First-principles data

According to r2SCAN, the scandium copper antimonide Sc6CuSb2 (P-62m, no. 189) has a states at Fermi level with spin-orbit coupling of 0.67 per eV per atom.
According to r2SCAN, TiInBi (Fddd) has a states at Fermi level with spin-orbit coupling of 0.67 per eV per atom.
According to r2SCAN, intermetallic HfRh6In5 (Cmmm, no. 65) has a states at Fermi level with spin-orbit coupling of 0.30 per eV per atom.
At the r2SCAN+rVV10 level, the gold rhodium telluride AuRhTe4 (C2/m, no. 12) shows a states at Fermi level with spin-orbit coupling of 0.36 per eV per atom.
At the r2SCAN level, intermetallic CaMg2Pt (Pnma, no. 62) shows a states at Fermi level with spin-orbit coupling of 0.53 per eV per atom and a cohesive energy with spin-orbit coupling of 3.33 eV/atom.
According to r2SCAN, intermetallic AgAu6 (R-3, no. 148) has a states at Fermi level with spin-orbit coupling of 0.27 per eV per atom.
According to r2SCAN, intermetallic WNi2Rh (I-4m2, no. 119) has a states at Fermi level with spin-orbit coupling of 0.61 per eV per atom and a cohesive energy with spin-orbit coupling of 5.62 eV/atom.
At the r2SCAN level, intermetallic Ba2MgZn3Sn4 (P-4m2, no. 115) shows a states at Fermi level with spin-orbit coupling of 0.23 per eV per atom.
According to r2SCAN, Ni6Ge2Sb (P-62m) has a states at Fermi level with spin-orbit coupling of 0.32 per eV per atom.
According to r2SCAN, intermetallic Au4Zn3 (R-3m, no. 166) has a states at Fermi level with spin-orbit coupling of 0.28 per eV per atom.
At the r2SCAN level, Ta2RuSi2 (P4/mbm) shows a states at Fermi level with spin-orbit coupling of 0.16 per eV per atom and a cohesive energy with spin-orbit coupling of 6.69 eV/atom.
According to r2SCAN, intermetallic BaRhIrGa2 (I-4m2, no. 119) has a states at Fermi level with spin-orbit coupling of 0.27 per eV per atom.
According to r2SCAN, intermetallic SrSn5 (Immm, no. 71) has a states at Fermi level with spin-orbit coupling of 0.40 per eV per atom.
According to r2SCAN, the lanthanum iridium copper germanide La2Ir4CuGe3 (P-4m2, no. 115) has a states at Fermi level with spin-orbit coupling of 0.52 per eV per atom.
According to r2SCAN, intermetallic HfCoNiAl (F-43m, no. 216) has a states at Fermi level with spin-orbit coupling of 0.21 per eV per atom and a cohesive energy with spin-orbit coupling of 5.30 eV/atom.
According to r2SCAN, intermetallic Sr2AgAu6Zn (C2/m, no. 12) has a states at Fermi level with spin-orbit coupling of 0.37 per eV per atom.
At the r2SCAN level, Pd15AuBi4 (P4/mmm) shows a states at Fermi level with spin-orbit coupling of 0.35 per eV per atom.
At the r2SCAN level, Au5InBi (P4/mmm) shows a states at Fermi level with spin-orbit coupling of 0.36 per eV per atom.
At the r2SCAN level, AuTl2 (I4/mcm) shows a states at Fermi level with spin-orbit coupling of 0.41 per eV per atom.
At the r2SCAN level, intermetallic Hf6MnGa2 (P-62m, no. 189) shows a states at Fermi level with spin-orbit coupling of 0.79 per eV per atom.
According to r2SCAN, the tantalum copper gallium carbide Ta4CuGaC2 (P-6m2, no. 187) has a states at Fermi level with spin-orbit coupling of 0.40 per eV per atom.
At the r2SCAN level, intermetallic TiIr2Zn (Fm-3m, no. 225) shows a states at Fermi level with spin-orbit coupling of 0.08 per eV per atom and a cohesive energy with spin-orbit coupling of 5.50 eV/atom.
At the r2SCAN level, the yttrium hafnium zirconium nitride YHf2ZrN4 (Imma, no. 74) shows a states at Fermi level with spin-orbit coupling of 0.25 per eV per atom and a cohesive energy with spin-orbit coupling of 7.04 eV/atom.
According to r2SCAN, intermetallic TaMnPt2 (P4/mmm, no. 123) has a states at Fermi level with spin-orbit coupling of 0.29 per eV per atom and a cohesive energy with spin-orbit coupling of 5.88 eV/atom.
At the r2SCAN level, intermetallic CrNi14Pt (P4/mmm, no. 123) shows a states at Fermi level with spin-orbit coupling of 1.20 per eV per atom and a cohesive energy with spin-orbit coupling of 4.53 eV/atom.
According to r2SCAN+rVV10, Nd4NI3Cl2 (C2/m) has a states at Fermi level with spin-orbit coupling of 0.08 per eV per atom.
According to r2SCAN, intermetallic Cr4Ir5Zn (P4/mmm, no. 123) has a states at Fermi level with spin-orbit coupling of 1.00 per eV per atom and a cohesive energy with spin-orbit coupling of 4.98 eV/atom.
According to r2SCAN, the samarium platinum silicide SmPt2Si2 (P4/nmm, no. 129) has a states at Fermi level with spin-orbit coupling of 0.46 per eV per atom.
According to r2SCAN, intermetallic MgAu3 (I4/mmm, no. 139) has a states at Fermi level with spin-orbit coupling of 0.25 per eV per atom.
At the r2SCAN level, intermetallic Ni2AuIn (I-4m2, no. 119) shows a states at Fermi level with spin-orbit coupling of 0.52 per eV per atom.
According to r2SCAN, TaCo2Ru (P4/mmm) has a states at Fermi level with spin-orbit coupling of 0.56 per eV per atom and a cohesive energy with spin-orbit coupling of 5.88 eV/atom.
At the r2SCAN level, intermetallic CaZrIr2 (P4/mmm, no. 123) shows a states at Fermi level with spin-orbit coupling of 0.32 per eV per atom and a cohesive energy with spin-orbit coupling of 5.80 eV/atom.